Simulation summary

DFT-HSE06 run on β-gallium sesquioxide (C2/m, No. 12), Fe-Mg pair (FeGa–MgGa), charge 0, spin 2, on the Ga site with 6 O at a mean 2.00 Å and the Ga site with 6 O at a mean 2.00 Å, about C1 symmetry, nucleus: O with 2 Ga at 1.87 to 1.99 Å and 1 Fe at 1.89 Å, 1.89 Å from the atom with the most spin finished: oxygen-17 hyperfine interaction tensor eigenvalue closest to zero = -3.92 MHz, oxygen-17 hyperfine interaction tensor eigenvalue with the middle absolute value = -8.47 MHz, oxygen-17 hyperfine interaction tensor eigenvalue farthest from zero = -13.5 MHz, A_iso^core(¹⁷O) = 1.19 MHz
DFT-HSE06 run on quartz-type germanium(IV) oxide, Hf-Hf pair (HfGe–HfGe), charge +1, spin 1/2, about C1 symmetry, nucleus: O with 2 Hf at 2.09 to 2.13 Å, with the most spin (remark: a lower, rearranged state exists) finished: oxygen-17 hyperfine interaction tensor eigenvalue closest to zero = 81.3 MHz, oxygen-17 hyperfine interaction tensor eigenvalue with the middle absolute value = 82.3 MHz, oxygen-17 hyperfine interaction tensor eigenvalue farthest from zero = -296 MHz, A_iso^core(¹⁷O) = 107 MHz
DFT-HSE06 run on monoclinic hafnium(IV) oxide, Mg-Sn pair (MgHf–SnHf), charge -1, spin 1/2, about C1 symmetry, nucleus: O with 2 Hf at 1.97 to 2.06 Å and 1 Mg at 2.01 Å, 2.77 Å from the atom with the most spin (remark: this charge is never the stable one) finished: oxygen-17 hyperfine interaction tensor eigenvalue closest to zero = -0.73 MHz, oxygen-17 hyperfine interaction tensor eigenvalue with the middle absolute value = -0.79 MHz, oxygen-17 hyperfine interaction tensor eigenvalue farthest from zero = -10.9 MHz, A_iso^core(¹⁷O) = 2.58 MHz
DFT-HSE06 run on bixbyite In2O3 (Ia-3), Tc on In's site, charge +1, spin 3/2, on the In site with 6 O at a mean 2.18 Å, about S6 symmetry, nucleus: O with 4 In at 2.12 to 2.23 Å, 4.08 Å from the atom with the most spin, mean of 6 alike finished: oxygen-17 hyperfine interaction tensor eigenvalue closest to zero = -1.24 MHz, oxygen-17 hyperfine interaction tensor eigenvalue with the middle absolute value = -1.82 MHz, oxygen-17 hyperfine interaction tensor eigenvalue farthest from zero = -2.48 MHz, A_iso^core(¹⁷O) = 0.39 MHz
DFT-HSE06 run on hafnon (hafnium(IV) silicate), Al-Ti pair (AlSi–TiHf), charge 0, spin 1/2, about Cs symmetry, nucleus: O with 1 Al at 1.83 Å, 1 Ti at 2.12 Å and 1 Hf at 2.41 Å, with the most spin finished: oxygen-17 hyperfine interaction tensor eigenvalue closest to zero = 76.5 MHz, oxygen-17 hyperfine interaction tensor eigenvalue with the middle absolute value = 78.8 MHz, oxygen-17 hyperfine interaction tensor eigenvalue farthest from zero = -308 MHz, A_iso^core(¹⁷O) = 109 MHz
DFT-HSE06 run on α-quartz silicon(IV) oxide, As-Hf pair (AsSi–HfSi), charge 0, spin 1/2, about C1 symmetry, nucleus: O with 2 Si at 1.62 to 1.63 Å, 4.23 Å from the atom with the most spin (remark: this charge is never the stable one) finished: oxygen-17 hyperfine interaction tensor eigenvalue closest to zero = -1.06 MHz, oxygen-17 hyperfine interaction tensor eigenvalue with the middle absolute value = -1.09 MHz, oxygen-17 hyperfine interaction tensor eigenvalue farthest from zero = -9.16 MHz, A_iso^core(¹⁷O) = 2.08 MHz
DFT-HSE06 run on wurtzite ZnO (P63mc), S on O's site next to a vacancy of O, charge +1, spin 1/2, about Cs symmetry, nucleus: O with 4 Zn at 1.93 to 2.00 Å, 1.93 Å from the atom with the most spin, mean of 2 alike (remark: this charge is never the stable one) finished: oxygen-17 hyperfine interaction tensor eigenvalue closest to zero = -8.66 MHz, oxygen-17 hyperfine interaction tensor eigenvalue with the middle absolute value = -8.75 MHz, oxygen-17 hyperfine interaction tensor eigenvalue farthest from zero = -21.6 MHz, A_iso^core(¹⁷O) = 3.32 MHz
DFT-HSE06 run on cubic yttrium sesquioxide, Si-vacancy pair (SiY–VO), charge +2, spin 1/2, on the Y site with 6 O at a mean 2.28 Å, about C1 symmetry, nucleus: O with 4 Y at 2.20 to 2.36 Å, 6.06 Å from the atom with the most spin finished: oxygen-17 hyperfine interaction tensor eigenvalue closest to zero = -9.16 MHz, oxygen-17 hyperfine interaction tensor eigenvalue with the middle absolute value = -9.21 MHz, oxygen-17 hyperfine interaction tensor eigenvalue farthest from zero = -13.3 MHz, A_iso^core(¹⁷O) = 0.90 MHz
DFT-HSE06 run on rutile titanium(IV) oxide (P4_2/mnm, No. 136), Ni atom occupying a Ti lattice site (NiTi), charge +1, spin 1/2, about C1 symmetry, nucleus: O with 1 Ni at 1.85 Å and 2 Ti at 2.19 to 2.24 Å, with the most spin (remark: this charge is never the stable one; the ground state is unsure) finished: oxygen-17 hyperfine interaction tensor eigenvalue closest to zero = 66.8 MHz, oxygen-17 hyperfine interaction tensor eigenvalue with the middle absolute value = 85.1 MHz, oxygen-17 hyperfine interaction tensor eigenvalue farthest from zero = -319 MHz, A_iso^core(¹⁷O) = 120 MHz
DFT-HSE06 run on alpha-aluminum(III) oxide (R-3c, No. 167), Mg-Cu pair (Mg_Al–Cu_i), charge +1, spin 1/2, about C1 symmetry, nucleus: O with 3 Al at 1.86 to 2.04 Å, 1 Cu at 1.95 Å and 1 Mg at 2.08 Å, 1.95 Å from the atom with the most spin finished: oxygen-17 hyperfine interaction tensor eigenvalue closest to zero = -18.1 MHz, oxygen-17 hyperfine interaction tensor eigenvalue with the middle absolute value = -18.2 MHz, oxygen-17 hyperfine interaction tensor eigenvalue farthest from zero = -59.3 MHz, A_iso^core(¹⁷O) = 10.4 MHz
DFT-HSE06 run on monoclinic zirconium(IV) oxide (P2_1/c, No. 14), Ti-O pair (Ti_Zr–O_i), charge -1, spin 1/2, about C1 symmetry, nucleus: O with 1 O at 2.04 Å and 3 Zr at 2.09 to 2.22 Å, 2.04 Å from the atom with the most spin (remark: this charge is never the stable one) finished: oxygen-17 hyperfine interaction tensor eigenvalue closest to zero = 12.3 MHz, oxygen-17 hyperfine interaction tensor eigenvalue with the middle absolute value = 13.0 MHz, oxygen-17 hyperfine interaction tensor eigenvalue farthest from zero = -185 MHz, A_iso^core(¹⁷O) = 57.4 MHz
DFT-HSE06 run on HfZrO4 (Pc), Sc on Hf's site next to Ta on Hf's site, polar orthorhombic phase, Hf and Zr in alternate (001) planes, charge -1, spin 1/2, about C1 symmetry, nucleus: O with 1 Ta at 2.13 Å, 2 Zr at 2.15 to 2.24 Å and 1 Hf at 2.25 Å, 2.13 Å from the atom with the most spin finished: oxygen-17 hyperfine interaction tensor eigenvalue closest to zero = 4.38 MHz, oxygen-17 hyperfine interaction tensor eigenvalue with the middle absolute value = 5.33 MHz, oxygen-17 hyperfine interaction tensor eigenvalue farthest from zero = -5.73 MHz, A_iso^core(¹⁷O) = 1.35 MHz